Calculated properties

Fe<sub>6</sub>CoPd (R-3m, no. 166) / r2SCAN meta-GGA / mean interband ε2 from 800 to 2500 nm 39